Q: What does transition-state theory on ωB97M-V//r2SCAN+rVV10 give for the reaction F* + Hf(NEtMe)4 → NEtMe* + HfF(NEtMe)3 (Hf(NEtMe)4 = tetrakis(ethylmethylamido)hafnium) on a-HfO$_{2}$ with 6.7 F/nm² (1.19 nm² surface unit cell, gas-phase pressure of 10 Pa) (remark: not checked against measurements; one patch of a glass that a learned potential made; the slab has a lower form)?
A: The Arrhenius activation energy of desorption of the gaseous product (250 °C) is 2.18 eV and the log10 of the rate constant of desorption of the gaseous product in s⁻¹ (250 °C) is 1.4.

Q: What does transition-state theory on r2SCAN+rVV10 give for the reaction O-H* + RuCp2 → O-Ru(C5H5)* + CpH (RuCp2 = bis(cyclopentadienyl)ruthenium) on hydroxylated SiO$_{2}$(101) in the α-cristobalite phase with 4.9 single (Q³) silanol sites per nm² (1.63 nm² surface unit cell, gas-phase pressure of 10 Pa) (remark: not checked against measurements)?
A: The Arrhenius activation energy of desorption of the gaseous product (250 °C) is 1.75 eV, the log10 of the prefactor of desorption of the gaseous product in s⁻¹ (250 °C) is 18.6 and the log10 of the rate constant of desorption of the gaseous product in s⁻¹ (250 °C) is 1.8.

Task: estimate the transition-state theory on r2SCAN+rVV10 result for the reaction N-H* + Rh(acac)3 → N-Rh(acac)2* + Hacac (Rh(acac)3 = tris(acetylacetonato)rhodium) on a-Si$_{3}$N$_{4}$ slab terminated by NH$_{2}$ (4.3 nm⁻²) and NH (4.3 nm⁻²) (2.33 nm² surface unit cell, gas-phase pressure of 10 Pa) (remark: not checked against measurements; its edge-sharing tetrahedra may be unusually reactive; one patch of a glass that a learned potential made; the slab has a lower form).
Answer: Arrhenius activation energy of desorption of the gaseous product (250 °C) 1.21 eV, log10 of the prefactor of desorption of the gaseous product in s⁻¹ (250 °C) 19.3 and log10 of the rate constant of desorption of the gaseous product in s⁻¹ (250 °C) 7.7